- orthorhombic ordered RbKZnSn₀.₅Si₀.₅ in Amm2: MACE-MPA-0 (machine-learned potential) atomic volume 35.0 Å3/atom